Simulation summary

Formula; Symmetry; Theory; Result
YCm3(PO4)4; Cm; r²SCAN shifted to the HSE06 gap; "589 nm refractive index for polarization 41° off the c-axis 1.72; refractive index along the b axis at 589 nm 1.73; real part of the refractive index at 589 nm with the electric field 49° off the a axis 1.79"
NaCuMnTe2; P3m1; r²SCAN+rVV10 shifted to the HSE06 gap; "RI at 589 nm (polarization ⊥ c) 3.14; index of refraction for c-polarized light (589 nm) 2.95"